Calculated properties

* tetragonal Cd6S3Se2Te (P-4m2): DFT-LDA formation energy per atom -0.55 eV atom⁻¹
* monoclinic CdZn2STeSe (C2): r²SCAN formation energy per atom -0.73 eV atom⁻¹
* hexagonal LaZnSi (P63/mmc): MACE-MPA-0 (machine-learned potential) formation energy per atom -0.66 eV atom⁻¹
* hexagonal Ti2In (P63/mmc): vdW-DF3-opt2 formation energy per atom -0.13 eV atom⁻¹
* orthorhombic ZnSc2In (Pmmm): MS-B86bl formation energy per atom -0.46 eV atom⁻¹
* rhombohedral B12SiC (R3m): DFT-LDA (remark: doubtful: it includes the strain energy of another functional's geometry) formation energy per atom 0.01 eV atom⁻¹
* Sn2Si5C (Cmm2): HSE (remark: doubtful: it includes the strain energy of another functional's geometry) formation energy per atom 0.38 eV atom⁻¹
* tetragonal V2Si (I4/mcm): HSE formation energy per atom -0.51 eV atom⁻¹
* orthorhombic Be3CdSe2Te2 (Fmm2): SG4 formation energy per atom -0.44 eV atom⁻¹
* tetragonal Ca2AgAl7 (P4mm): PET-OMAD-S (machine-learned potential) formation energy per atom -0.24 eV atom⁻¹
* tetragonal W4MoAl (P4/mmm): PET-MAD-S 1.6 (machine-learned potential) formation energy per atom 0.06 eV atom⁻¹
* rhombohedral CdInSbTe (R3m): r²SCAN formation energy per atom -0.39 eV atom⁻¹
* orthorhombic Pb3ZnSeTe3 (Amm2): GGA-PBEsol formation energy per atom -0.34 eV atom⁻¹
* rhombohedral Mg2Mn5STe6 (R3m): r²SCAN (remark: not the ground state) formation energy per atom -0.75 eV atom⁻¹
* tetragonal LaCuAlSi2 (I-4m2): MACE-MPA-0 (machine-learned potential) formation energy per atom -0.51 eV atom⁻¹
* monoclinic ordered Ga0.5Al0.5Sb (C2/m): PET-OMat-S+D3(BJ) (machine-learned potential) formation energy per atom 0.03 eV atom⁻¹
* trigonal In3TeSeS (P3m1): HSE (remark: doubtful: it includes the strain energy of another functional's geometry) formation energy per atom -0.38 eV atom⁻¹
* monoclinic ordered AlSn0.5Ge0.5Se1.5S0.5 (Cm): DFT-LDA formation energy per atom -0.60 eV atom⁻¹
* hexagonal Ca2Cu2NAs (P-6m2): GGA-PBEsol formation energy per atom -0.41 eV atom⁻¹
* orthorhombic SrO3 (Aea2): GGA-PBEsol formation energy per atom -1.47 eV atom⁻¹
* cubic FeGaSn (F-43m): HSE (remark: not the ground state; doubtful) formation energy per atom 0.67 eV atom⁻¹
* orthorhombic ordered W1.5Mo0.5Ru (Cmmm): r²SCAN formation energy per atom 0.19 eV atom⁻¹
* AlN (P63/mmc): DFT-LDA formation energy per atom -1.66 eV atom⁻¹; vs experimental value: AlN (P63mc): formation enthalpy = -318 kJ/mol (298.15 K)
* Mg5Y (P4/mmm): GGA-PBEsol formation energy per atom -0.04 eV atom⁻¹
* rhombohedral InGa3Al3N7 (R3m): r²SCAN formation energy per atom -0.92 eV atom⁻¹
* PbCdSn2Se4 (C2/m): WC (remark: doubtful: it includes the strain energy of another functional's geometry) formation energy per atom -0.46 eV atom⁻¹
* rhombohedral CdGaAsS (R3m): PET-OMAD-S (machine-learned potential) formation energy per atom -0.47 eV atom⁻¹
* trigonal HfWPtS6 (P3m1): GGA-PBEsol (remark: doubtful: it includes the strain energy of another functional's geometry) formation energy per atom -0.89 eV atom⁻¹
* trigonal Ru2Al2Ge (P-3m1): MACE-MPA-0 (machine-learned potential) formation energy per atom -0.39 eV atom⁻¹
* tetragonal Rb2MoCl4Br2 (I4/mmm): HSE formation energy per atom -1.50 eV atom⁻¹
* trigonal Be3Mg5S6Se2 (P3m1): r²SCAN formation energy per atom -1.35 eV atom⁻¹
* orthorhombic Ca2ZnTe2S (Immm): SevenNet-0 (machine-learned potential) formation energy per atom -1.28 eV atom⁻¹